Relaxed structures from a DFT study of interstitial H near the interface of Al2O3 on 4H-SiC(0001)

They can include metastable forms and reference structures, such as a clean host or a free molecule. Learned potentials proposed many of the starting structures, and made any amorphous part.

A periodic cell (Al50C75H5O81Si75, charge +1), relaxed in r2SCAN:
286
Lattice="11.0974 0 0 -0.4268 11.0892 0 0.2194 0.2714 24.2736" pbc="T T T"
C 8.17 0.808 0.143
C 10.299 3.061 0.247
C 7.293 3.75 0.215
C 4.26 4.436 0.175
C 6.447 6.669 0.185
C 0.43 8.201 0.195
C 5.577 9.657 0.21
C 0.05 0.08 0.304
C 5.161 1.519 0.328
C 3.433 7.513 0.31
C 8.664 8.911 0.265
C 2.583 10.468 0.313
C 2.197 2.321 0.386
C 1.263 5.22 0.383
C 9.441 5.977 0.419
Si 6.478 0.284 0.837
Si 8.581 2.524 0.817
Si 4.723 6.186 0.781
Si 6.877 8.402 0.791
Si 0.444 1.827 0.901
Si 5.59 3.273 0.854
Si 7.704 5.461 0.887
Si 1.694 7.009 0.864
Si 3.916 9.206 0.935
Si 0.864 9.889 0.895
Si 8.989 10.68 0.866
Si 3.48 1.068 1.002
Si 2.617 4.045 1.006
Si 9.902 7.694 0.987
Si 10.678 4.736 1.062
C 6.46 0.302 2.743
C 8.583 2.524 2.739
C 4.728 6.219 2.714
C 6.893 8.436 2.711
C 3.463 1.056 2.84
C 0.479 1.799 2.787
C 5.589 3.269 2.756
C 2.604 4.021 2.849
C 7.715 5.476 2.777
C 1.74 6.963 2.772
C 9.873 7.704 2.84
C 3.885 9.204 2.797
C 0.905 9.919 2.782
C 9.012 10.666 2.76
C 10.701 4.738 2.887
Si 1.745 0.554 3.428
Si 9.855 1.302 3.404
Si 6.879 2.031 3.383
Si 3.901 2.789 3.444
Si 8.979 4.239 3.437
Si 6.008 4.995 3.396
Si 3.036 5.756 3.42
Si 8.149 7.203 3.408
Si 5.177 7.943 3.37
Si 2.178 8.686 3.42
Si 10.289 9.437 3.424
Si 7.306 10.16 3.385
Si 4.335 10.911 3.43
Si 0.896 3.509 3.467
Si 0.05 6.476 3.464
C 1.752 0.553 5.313
C 9.861 1.3 5.3
C 6.873 2.03 5.286
C 3.894 2.777 5.323
C 0.903 3.508 5.339
C 8.996 4.246 5.321
C 6.014 4.995 5.292
C 3.037 5.741 5.311
C 0.051 6.471 5.338
C 8.151 7.209 5.3
C 5.172 7.946 5.277
C 2.182 8.684 5.31
C 10.292 9.436 5.309
C 7.303 10.159 5.284
C 4.32 10.906 5.311
Si 6.454 0.303 5.923
Si 3.463 1.047 5.934
Si 0.472 1.782 5.943
Si 8.572 2.522 5.934
Si 5.605 3.27 5.928
Si 2.613 4.011 5.944
Si 10.711 4.741 5.949
Si 7.721 5.487 5.931
Si 4.745 6.228 5.931
Si 9.86 7.708 5.933
Si 6.872 8.439 5.926
Si 3.894 9.176 5.93
Si 0.903 9.915 5.938
Si 9.006 10.662 5.925
Si 1.758 6.962 5.95
C 6.446 0.298 7.807
C 3.463 1.046 7.814
C 0.479 1.778 7.824
C 8.571 2.521 7.821
C 5.61 3.272 7.813
C 2.615 4.005 7.826
C 10.715 4.738 7.83
C 7.733 5.491 7.812
C 4.747 6.226 7.82
C 1.758 6.952 7.833
C 9.862 7.708 7.81
C 6.87 8.438 7.815
C 3.889 9.177 7.824
C 0.908 9.906 7.82
C 9.005 10.661 7.809
Si 8.14 0.791 8.444
Si 5.176 1.542 8.429
Si 2.191 2.277 8.449
Si 10.283 3.004 8.443
Si 4.326 4.499 8.445
Si 9.438 5.988 8.45
Si 8.576 8.934 8.446
Si 10.722 11.135 8.439
Si 7.312 3.781 8.459
Si 1.328 5.226 8.46
Si 6.458 6.711 8.465
Si 3.465 7.451 8.46
Si 0.473 8.18 8.455
Si 5.596 9.664 8.467
Si 2.61 10.414 8.456
C 8.12 0.783 10.341
C 5.177 1.553 10.301
C 10.272 2.989 10.325
C 4.327 4.49 10.339
C 9.456 6.002 10.322
C 8.572 8.938 10.325
C 10.727 11.119 10.323
C 2.197 2.28 10.359
C 7.323 3.799 10.374
C 1.328 5.206 10.364
C 6.465 6.704 10.356
C 3.456 7.444 10.359
C 0.483 8.166 10.35
C 5.586 9.657 10.379
C 2.61 10.425 10.362
Si 0.475 1.763 10.908
Si 8.555 2.505 10.897
Si 5.622 3.27 10.92
Si 2.623 4.003 10.942
Si 10.692 4.729 10.948
Si 8.998 10.656 10.912
Si 6.407 0.299 10.982
Si 3.488 1.067 10.957
Si 7.787 5.539 11.041
Si 4.761 6.219 10.956
Si 1.75 6.919 10.962
Si 9.857 7.722 10.962
Si 6.874 8.423 11.011
Si 3.876 9.165 10.961
Si 0.906 9.887 10.951
H 0.507 1.713 12.384
H 4.72 6.189 12.449
O 10.593 4.672 12.534
O 9.08 10.734 12.55
O 6.189 0.362 12.62
O 3.633 1.155 12.64
O 8.435 2.448 12.562
O 5.613 3.198 12.592
O 2.77 4.012 12.625
O 1.833 6.867 12.63
O 9.751 7.895 12.619
O 6.916 8.285 12.612
O 3.748 9.256 12.621
O 0.888 9.693 12.602
O 8.014 5.688 12.679
Al 4.022 2.907 13.542
Al 4.252 10.838 13.468
Al 9.337 4.116 13.636
Al 8.125 7.425 13.56
Al 9.571 1.052 13.749
Al 6.905 2.35 13.739
Al 2.02 8.489 13.652
Al 10.175 9.441 13.674
Al 2.555 5.429 13.899
O 10.32 2.634 14.132
O 10.488 11.126 14.417
O 7.971 1.025 14.607
O 5.145 1.957 14.629
O 7.73 3.762 14.591
O 8.721 8.909 14.622
O 2.717 10.149 14.606
O 3.94 4.401 14.705
O 2.883 7.089 14.715
O 0.48 8.742 14.759
O 2.04 1.686 14.888
Al 1.101 11.066 14.86
Al 0.706 2.805 15.035
O 1.269 4.559 14.951
O 9.743 5.245 15.036
O 5.154 10.476 15.14
O 7.622 6.829 15.251
Al 7.929 5.133 15.714
Al 6.703 11.174 15.778
Al 0.124 5.508 15.928
Al 3.821 9.618 16.044
Al 4.754 1.365 16.224
Al 8.177 8.385 16.216
Al 4.463 4.376 16.374
Al 2.839 7.158 16.462
O 10.957 2.366 16.615
O 0.981 6.878 16.632
Al 0.386 8.617 16.565
O 0.589 10.651 16.617
O 6.235 4.38 16.746
O 4.532 8.004 16.795
O 6.405 1.372 16.894
O 2.315 8.875 16.856
O 7.384 10.002 16.9
O 3.479 11.121 17.026
O 4.056 2.768 17.111
O 3.265 5.513 17.235
O 9.736 8.463 17.161
O 8.863 5.034 17.314
Al 0.227 0.925 17.554
O 0.306 4.693 17.588
Al 6.847 2.943 17.68
Al 10.018 3.538 17.71
O 7.314 7.446 17.726
Al 1.939 10.442 17.84
O 8.52 2.605 18.09
Al 5.65 7.793 18.136
Al 1.864 5.053 18.278
O 1.847 1.073 18.375
Al 8.645 6.444 18.353
Al 3.291 2.082 18.544
O 9.651 11.203 18.545
O 0.617 9.071 18.682
Al 7.172 10.297 18.686
O 5.579 9.464 18.885
Al 9.922 9.035 18.984
O 10.648 2.592 19.19
O 2.368 3.521 19.161
O 2.775 10.014 19.333
Al 9.157 1.456 19.399
O 6.155 3.456 19.35
O 5.238 6.346 19.352
O 9.845 7.193 19.406
O 4.628 1.205 19.455
O 7.376 0.791 19.562
O 1.958 6.286 19.638
O 8.224 9.286 19.639
Al 4.381 10.512 19.651
O 8.087 5.537 19.77
Al 6.443 5.107 19.941
Al 1.846 8.592 19.885
Al 1.01 2.796 20.098
Al 3.688 6.389 20.241
Al 5.939 2.053 20.458
O 3.487 8.051 20.616
Al 9.411 6.285 20.929
O 1.542 1.342 21.033
O 10.252 9.68 20.993
O 9.661 1.2 21.201
O 0.609 4.118 21.186
H 5.05 8.07 21.265
Al 8.523 9.195 21.44
O 4.527 10.356 21.426
Al 11.171 0.267 21.501
O 3.282 5.276 21.538
Al 1.414 5.705 21.503
O 4.446 2.523 21.615
O 1.455 9.111 21.552
O -0.023 6.861 21.664
O 8.277 7.391 21.731
O 7.23 2.376 21.782
O 6.405 5.171 21.765
O 5.893 8.157 21.758
O 9.234 4.703 22.015
O 7.339 10.46 21.982
Al 2.997 1.421 22.137
Al 3.099 9.333 22.127
Al 8.319 1.022 22.408
Al 7.629 3.998 22.527
Al 6.797 6.822 22.518
Al 0.013 8.55 22.52
Al 5.816 9.808 22.542
Al 3.95 4.016 22.641
Al 10.787 4.13 22.755
O 9.366 9.149 23.126
O 2.795 10.956 23.059
O 0.409 0.359 23.151
O 2.603 2.797 23.179
O 1.164 5.217 23.236
O 3.622 8.051 23.159
H 5.364 1.773 23.508
H 9.718 6.294 23.606

A periodic cell (Al50C75H5O81Si75, charge +1), relaxed in r2SCAN:
286
Lattice="11.0974 0 0 -0.4268 11.0892 0 0.2194 0.2714 24.2736" pbc="T T T"
C 8.168 0.78 0.119
C 10.316 3.056 0.234
C 7.299 3.725 0.228
C 4.269 4.42 0.177
C 6.48 6.639 0.219
C 0.439 8.172 0.237
C 8.688 8.893 0.241
C 5.582 9.612 0.17
C 0.05 0.077 0.3
C 5.162 1.498 0.313
C 3.421 7.49 0.268
C 2.576 10.455 0.281
C 2.199 2.317 0.385
C 1.279 5.214 0.376
C 9.449 5.958 0.431
Si 6.475 0.249 0.806
Si 8.595 2.501 0.804
Si 4.731 6.171 0.766
Si 6.888 8.384 0.782
Si 0.449 1.822 0.904
Si 5.592 3.25 0.852
Si 7.719 5.43 0.91
Si 1.706 6.986 0.887
Si 3.917 9.186 0.892
Si 0.865 9.879 0.891
Si 8.994 10.667 0.852
Si 3.48 1.052 0.983
Si 2.626 4.035 1.008
Si 9.905 7.674 1.004
Si 10.695 4.719 1.061
C 6.461 0.281 2.723
C 8.591 2.505 2.73
C 4.729 6.21 2.703
C 6.903 8.424 2.704
C 9.014 10.649 2.75
C 3.463 1.042 2.825
C 0.483 1.789 2.789
C 5.591 3.253 2.753
C 7.723 5.456 2.791
C 1.746 6.949 2.783
C 9.872 7.69 2.849
C 3.883 9.188 2.767
C 0.905 9.909 2.777
C 2.608 4.011 2.85
C 10.709 4.726 2.888
Si 1.748 0.543 3.425
Si 9.86 1.286 3.4
Si 6.882 2.013 3.371
Si 3.903 2.773 3.44
Si 8.987 4.219 3.44
Si 6.009 4.981 3.393
Si 3.042 5.743 3.424
Si 8.15 7.188 3.414
Si 5.18 7.933 3.356
Si 2.181 8.676 3.415
Si 10.29 9.426 3.423
Si 7.308 10.147 3.378
Si 4.336 10.894 3.412
Si 0.902 3.497 3.47
Si 0.053 6.462 3.47
C 1.754 0.543 5.31
C 9.863 1.288 5.298
C 6.876 2.018 5.278
C 3.895 2.765 5.319
C 0.906 3.499 5.341
C 9 4.234 5.323
C 6.014 4.985 5.29
C 3.041 5.731 5.314
C 0.052 6.461 5.342
C 8.151 7.199 5.304
C 5.173 7.937 5.268
C 2.185 8.676 5.306
C 10.293 9.427 5.308
C 7.305 10.149 5.279
C 4.321 10.894 5.298
Si 6.454 0.292 5.917
Si 3.465 1.036 5.93
Si 0.474 1.772 5.942
Si 8.574 2.511 5.933
Si 5.607 3.259 5.925
Si 2.616 4.001 5.945
Si 7.722 5.475 5.932
Si 4.748 6.22 5.931
Si 9.861 7.699 5.936
Si 6.873 8.431 5.925
Si 3.896 9.168 5.926
Si 0.905 9.907 5.937
Si 9.007 10.652 5.924
Si 10.714 4.731 5.954
Si 1.761 6.955 5.951
C 6.445 0.291 7.803
C 3.464 1.039 7.811
C 0.479 1.772 7.823
C 8.571 2.514 7.821
C 5.61 3.266 7.811
C 2.616 3.999 7.827
C 10.716 4.732 7.833
C 7.733 5.483 7.814
C 4.749 6.222 7.821
C 1.76 6.948 7.834
C 9.863 7.703 7.812
C 6.869 8.432 7.816
C 3.891 9.171 7.822
C 0.908 9.9 7.819
C 9.005 10.654 7.808
Si 8.14 0.784 8.442
Si 5.177 1.536 8.429
Si 2.192 2.272 8.45
Si 10.283 2.998 8.443
Si 4.327 4.494 8.447
Si 8.576 8.928 8.448
Si 10.722 11.129 8.439
Si 7.311 3.774 8.462
Si 1.33 5.221 8.464
Si 9.438 5.984 8.453
Si 6.459 6.706 8.467
Si 3.466 7.448 8.463
Si 0.473 8.174 8.458
Si 5.596 9.66 8.469
Si 2.611 10.409 8.455
C 8.12 0.779 10.338
C 5.175 1.551 10.301
C 10.271 2.987 10.326
C 4.326 4.489 10.342
C 9.455 6.001 10.326
C 8.572 8.936 10.327
C 10.726 11.116 10.323
C 2.197 2.28 10.36
C 7.32 3.796 10.381
C 1.33 5.207 10.367
C 6.466 6.702 10.359
C 3.457 7.445 10.363
C 0.483 8.164 10.355
C 5.585 9.658 10.383
C 2.609 10.422 10.36
Si 0.475 1.761 10.907
Si 8.554 2.5 10.896
Si 5.616 3.267 10.929
Si 10.693 4.729 10.947
Si 8.997 10.655 10.914
Si 6.407 0.302 10.986
Si 3.486 1.064 10.957
Si 2.622 4.003 10.95
Si 7.787 5.538 11.046
Si 4.761 6.218 10.959
Si 1.752 6.92 10.971
Si 9.858 7.723 10.97
Si 6.874 8.422 11.012
Si 3.876 9.168 10.969
Si 0.906 9.886 10.954
H 0.507 1.711 12.383
O 10.594 4.678 12.532
H 4.721 6.187 12.452
O 6.192 0.384 12.626
O 3.625 1.153 12.636
O 8.429 2.434 12.559
O 5.593 3.192 12.603
O 2.764 4.02 12.634
O 1.838 6.877 12.639
O 9.752 7.904 12.628
O 6.915 8.285 12.614
O 3.748 9.268 12.627
O 0.888 9.7 12.604
O 9.077 10.738 12.551
O 8.02 5.691 12.687
Al 4.25 10.853 13.486
Al 3.992 2.901 13.565
Al 9.331 4.132 13.631
Al 8.129 7.444 13.569
Al 9.563 1.067 13.745
Al 6.889 2.33 13.724
Al 2.018 8.511 13.668
Al 10.173 9.461 13.687
Al 2.557 5.455 13.91
O 10.312 2.65 14.118
O 10.488 11.153 14.414
O 7.966 1.028 14.615
O 5.114 1.929 14.635
O 7.712 3.759 14.572
O 8.709 8.926 14.627
O 2.72 10.177 14.613
O 3.926 4.41 14.728
O 2.876 7.117 14.734
O 0.477 8.789 14.779
O 2.044 1.731 14.854
O 1.262 4.596 14.947
Al 1.106 11.098 14.853
Al 0.708 2.851 14.998
O 9.741 5.253 15.039
O 5.164 10.449 15.135
O 7.626 6.845 15.265
Al 7.906 5.132 15.673
Al 6.682 11.183 15.779
Al 0.124 5.527 15.949
Al 3.828 9.623 16.06
Al 8.164 8.416 16.231
Al 4.736 1.394 16.256
Al 4.422 4.42 16.411
Al 2.825 7.185 16.487
O 10.969 2.445 16.59
O 0.95 6.921 16.634
Al 0.374 8.658 16.593
O 0.616 10.741 16.618
O 6.212 4.407 16.761
O 4.521 8.006 16.834
O 6.397 1.391 16.896
O 2.308 8.907 16.866
O 7.337 10.009 16.919
O 3.497 11.124 17.043
O 4.055 2.797 17.142
O 9.71 8.625 17.168
O 8.828 4.987 17.272
O 3.228 5.556 17.266
Al 0.29 1.039 17.531
O 0.29 4.754 17.637
Al 6.832 2.962 17.683
Al 10.026 3.563 17.708
O 7.27 7.423 17.752
Al 1.945 10.482 17.854
O 8.513 2.63 18.098
Al 5.589 7.756 18.221
Al 8.496 6.302 18.324
O 1.87 1.151 18.38
Al 1.842 5.205 18.397
O 9.681 11.29 18.485
Al 3.298 2.165 18.599
O 0.568 9.108 18.621
Al 7.069 10.29 18.688
O 5.519 9.453 18.927
Al 9.937 9.507 18.86
O 10.652 2.605 19.18
O 2.368 3.603 19.2
Al 9.129 1.496 19.399
O 6.118 3.443 19.358
O 9.65 7.194 19.396
O 2.654 10.042 19.389
O 4.598 1.188 19.487
O 5.327 6.45 19.545
O 7.393 0.775 19.55
H 8.905 7.855 19.552
O 8.223 9.273 19.567
O 1.637 6.461 19.68
Al 4.283 10.467 19.692
O 8.085 5.412 19.787
Al 1.747 8.442 19.838
Al 6.399 5.083 19.984
Al 1.009 2.854 20.092
Al 5.876 2.054 20.48
O 3.358 8.15 20.591
O 10.18 9.854 20.823
O 1.509 1.395 21.035
Al 9.376 6.186 20.994
Al 4.386 6.914 21.1
O 9.606 1.241 21.199
O 0.637 4.179 21.178
Al 1.484 5.799 21.418
Al 8.573 9.227 21.421
Al 11.146 0.332 21.503
O 1.319 9.046 21.543
O 4.509 10.334 21.451
O 4.394 2.569 21.606
O 3.39 5.47 21.599
O 10.965 6.819 21.703
O 8.262 7.407 21.663
O 7.169 2.334 21.794
O 6.423 5.145 21.809
O 5.717 7.893 21.855
O 9.224 4.655 22.045
Al 2.998 9.334 22.046
O 7.295 10.362 21.954
Al 2.959 1.45 22.137
Al 8.255 0.96 22.384
Al 5.765 9.611 22.483
Al 7.617 3.939 22.551
Al 3.911 4.071 22.63
Al 6.87 6.8 22.57
Al 0.036 8.427 22.612
Al 10.843 4.167 22.753
O 2.722 10.957 23.023
O 3.49 8.009 23.104
O 9.424 9.124 23.081
O 0.372 0.397 23.15
O 2.572 2.828 23.179
O 1.2 5.27 23.213
H 5.356 1.764 23.492
H 9.72 6.274 23.618

A periodic cell (Al50C75H5O81Si75, net moment 1 μB), relaxed in r2SCAN:
286
Lattice="11.0974 0 0 -0.4268 11.0892 0 0.2194 0.2714 24.2736" pbc="T T T"
C 8.165 0.776 0.12
C 10.312 3.059 0.221
C 7.301 3.726 0.212
C 4.269 4.417 0.174
C 6.473 6.634 0.226
C 0.425 8.186 0.205
C 5.572 9.606 0.177
C 0.046 0.071 0.292
C 5.162 1.496 0.312
C 3.414 7.492 0.276
C 8.665 8.894 0.26
C 2.576 10.456 0.28
C 2.2 2.316 0.376
C 1.278 5.216 0.377
C 9.447 5.959 0.426
Si 6.472 0.244 0.801
Si 8.593 2.5 0.791
Si 5.595 3.25 0.84
Si 4.726 6.169 0.764
Si 6.879 8.379 0.789
Si 0.445 1.82 0.884
Si 7.719 5.428 0.903
Si 1.69 6.996 0.868
Si 3.91 9.186 0.898
Si 0.861 9.876 0.881
Si 8.988 10.663 0.855
Si 3.479 1.051 0.979
Si 2.624 4.035 1
Si 9.902 7.679 0.987
Si 10.692 4.72 1.053
C 6.459 0.278 2.723
C 8.589 2.503 2.725
C 5.592 3.25 2.748
C 4.725 6.207 2.705
C 6.896 8.42 2.711
C 3.462 1.04 2.824
C 0.481 1.786 2.779
C 2.607 4.007 2.846
C 7.722 5.452 2.789
C 1.739 6.949 2.775
C 9.871 7.687 2.841
C 3.88 9.185 2.774
C 0.904 9.906 2.774
C 9.013 10.65 2.754
C 10.707 4.722 2.883
Si 1.746 0.54 3.417
Si 9.859 1.285 3.394
Si 6.882 2.01 3.364
Si 3.903 2.771 3.433
Si 8.986 4.216 3.433
Si 6.008 4.978 3.387
Si 3.037 5.741 3.415
Si 8.15 7.185 3.407
Si 5.176 7.929 3.357
Si 2.177 8.673 3.41
Si 10.29 9.422 3.417
Si 7.307 10.144 3.376
Si 4.334 10.892 3.411
Si 0.9 3.493 3.461
Si 0.05 6.46 3.461
C 1.753 0.539 5.306
C 9.863 1.285 5.295
C 6.875 2.014 5.275
C 3.895 2.761 5.316
C 0.905 3.494 5.336
C 8.999 4.229 5.319
C 6.013 4.98 5.287
C 3.038 5.726 5.309
C 0.051 6.455 5.337
C 8.151 7.194 5.3
C 5.17 7.932 5.269
C 2.182 8.671 5.304
C 10.292 9.422 5.305
C 7.303 10.146 5.278
C 4.32 10.89 5.298
Si 6.454 0.288 5.914
Si 3.464 1.032 5.927
Si 0.474 1.767 5.938
Si 8.573 2.506 5.929
Si 5.606 3.254 5.92
Si 2.615 3.996 5.94
Si 10.713 4.726 5.947
Si 7.722 5.47 5.926
Si 4.745 6.214 5.926
Si 1.759 6.949 5.947
Si 9.86 7.694 5.93
Si 6.872 8.425 5.919
Si 3.893 9.163 5.923
Si 0.903 9.902 5.933
Si 9.006 10.648 5.92
C 6.445 0.286 7.801
C 3.464 1.034 7.81
C 0.479 1.766 7.822
C 8.571 2.508 7.818
C 5.61 3.259 7.808
C 2.616 3.992 7.825
C 10.716 4.725 7.829
C 7.733 5.477 7.808
C 4.747 6.214 7.816
C 1.759 6.94 7.83
C 9.863 7.697 7.807
C 6.87 8.426 7.809
C 3.889 9.164 7.819
C 0.908 9.894 7.817
C 9.005 10.649 7.805
Si 8.139 0.779 8.442
Si 5.176 1.53 8.428
Si 2.192 2.266 8.45
Si 10.283 2.991 8.441
Si 4.327 4.486 8.444
Si 9.438 5.977 8.448
Si 8.576 8.922 8.443
Si 10.722 11.122 8.438
Si 7.311 3.767 8.459
Si 1.33 5.214 8.463
Si 6.458 6.699 8.46
Si 3.465 7.44 8.459
Si 0.473 8.167 8.454
Si 5.595 9.652 8.462
Si 2.61 10.403 8.454
C 8.118 0.773 10.338
C 5.176 1.543 10.3
C 10.271 2.979 10.323
C 4.328 4.48 10.341
C 9.456 5.993 10.319
C 6.465 6.694 10.348
C 0.483 8.155 10.349
C 8.572 8.93 10.321
C 10.727 11.108 10.322
C 2.198 2.271 10.361
C 7.321 3.788 10.375
C 1.329 5.197 10.368
C 3.456 7.434 10.358
C 5.584 9.646 10.369
C 2.61 10.414 10.36
Si 0.475 1.753 10.908
Si 8.554 2.495 10.902
Si 5.62 3.258 10.929
Si 10.691 4.72 10.947
Si 8.996 10.648 10.913
Si 6.404 0.286 10.984
Si 3.488 1.056 10.963
Si 2.624 3.994 10.954
Si 7.787 5.532 11.039
Si 4.763 6.211 10.954
Si 1.752 6.911 10.972
Si 9.857 7.714 10.964
Si 6.873 8.415 11.002
Si 3.877 9.156 10.964
Si 0.906 9.875 10.955
H 0.505 1.706 12.383
H 4.729 6.183 12.446
O 10.588 4.667 12.532
O 9.075 10.733 12.548
O 6.181 0.34 12.616
O 3.631 1.145 12.641
O 8.433 2.439 12.564
O 5.606 3.187 12.602
O 2.774 4.01 12.635
O 1.836 6.865 12.638
O 9.751 7.892 12.618
O 6.911 8.28 12.602
O 3.753 9.246 12.618
O 0.888 9.681 12.601
O 8.01 5.692 12.671
Al 4.251 10.821 13.483
Al 4.006 2.894 13.57
Al 8.121 7.427 13.557
Al 9.354 4.117 13.661
Al 2.014 8.486 13.68
Al 10.176 9.437 13.691
Al 9.57 1.051 13.751
Al 6.906 2.361 13.753
Al 2.558 5.429 13.93
O 10.327 2.629 14.134
O 10.495 11.13 14.405
O 7.965 1.03 14.604
O 5.138 1.939 14.64
O 7.738 3.77 14.593
O 8.702 8.916 14.613
O 2.72 10.15 14.603
O 3.938 4.395 14.731
O 2.885 7.092 14.733
O 0.474 8.752 14.775
O 2.046 1.706 14.869
Al 1.11 11.077 14.866
Al 0.709 2.821 15.049
O 1.268 4.566 14.958
O 9.764 5.234 15.054
O 5.163 10.444 15.133
O 7.627 6.822 15.23
Al 7.939 5.139 15.728
Al 6.688 11.177 15.771
Al 0.14 5.504 15.977
Al 3.836 9.612 16.074
Al 8.151 8.388 16.213
Al 4.741 1.387 16.255
Al 4.444 4.405 16.419
Al 2.849 7.167 16.493
O 10.966 2.402 16.629
O 0.981 6.896 16.636
Al 0.379 8.622 16.599
O 0.597 10.688 16.609
O 6.236 4.385 16.756
O 4.536 7.998 16.842
O 6.402 1.376 16.895
O 2.318 8.89 16.853
O 7.38 10.022 16.893
O 3.476 11.125 17.023
O 4.056 2.785 17.14
O 9.707 8.472 17.145
O 8.881 5.064 17.32
O 3.249 5.535 17.263
Al 0.242 0.953 17.55
O 0.342 4.714 17.635
Al 6.853 2.946 17.687
Al 10.037 3.576 17.745
O 7.289 7.438 17.683
Al 1.926 10.454 17.852
O 8.533 2.62 18.072
Al 5.634 7.775 18.233
O 1.848 1.115 18.369
Al 1.875 5.18 18.411
Al 8.629 6.473 18.359
O 9.671 11.237 18.538
Al 3.279 2.131 18.583
O 0.582 9.067 18.612
Al 7.11 10.343 18.665
O 5.528 9.521 18.849
Al 9.904 9.085 18.964
O 10.625 2.632 19.236
O 2.376 3.569 19.207
Al 9.155 1.469 19.397
O 6.164 3.446 19.352
O 9.793 7.254 19.424
O 2.679 10.017 19.362
O 4.596 1.193 19.477
O 5.28 6.384 19.494
O 7.366 0.829 19.554
O 8.203 9.36 19.607
O 1.685 6.441 19.685
Al 4.297 10.477 19.67
O 8.116 5.507 19.767
Al 1.783 8.419 19.826
Al 6.455 5.099 19.941
H 6.889 7.88 19.919
Al 1.009 2.842 20.11
Al 5.925 2.038 20.45
O 3.394 8.134 20.584
Al 9.419 6.287 20.925
O 1.515 1.366 21.034
O 10.216 9.7 20.952
Al 4.402 6.868 21.055
O 9.615 1.157 21.2
O 0.668 4.178 21.19
Al 1.491 5.81 21.431
Al 8.528 9.196 21.416
O 4.518 10.321 21.432
Al 11.156 0.265 21.488
O 1.371 9.065 21.517
O 4.421 2.552 21.604
O 3.399 5.46 21.611
O 11.008 6.839 21.732
O 8.278 7.402 21.729
O 7.201 2.332 21.795
O 6.438 5.136 21.782
O 5.698 7.853 21.877
O 9.239 4.687 22.015
Al 3.027 9.325 22.033
O 7.265 10.352 21.967
Al 2.98 1.436 22.122
Al 8.257 0.937 22.381
Al 7.65 3.948 22.52
Al -0.004 8.516 22.528
Al 5.75 9.587 22.487
Al 3.93 4.055 22.617
Al 6.875 6.772 22.575
Al 10.834 4.195 22.736
O 2.753 10.953 23.026
O 0.393 0.357 23.141
O 3.496 8.031 23.123
O 9.37 9.154 23.119
O 2.594 2.811 23.174
O 1.213 5.253 23.222
H 5.357 1.76 23.492
H 9.719 6.278 23.612
